{"compound": "hexagonal AlGaSiO4", "space_group": "#173", "method": "r2SCAN", "atomic volume [Å3/atom]": 14.4}
{"compound": "orthorhombic BiLaO2S", "space_group": "#63", "method": "HSE06", "atomic volume [Å3/atom]": 18.4}